First-principles data

A neutral vacancy on the gallium sublattice (V_Ga) in Be4ReGa in F-43m (calculated in a cell of 24 atoms) was studied in DFT (PBE), where its electronic density of states near the Fermi level (within about 0.4 eV) equals 0.406 states/eV per atom. Cu6PAs in P4/mmm was studied in DFT (PBEsol), where its electronic density of states near the Fermi level (within about 0.4 eV) equals 0.291 states/eV per atom.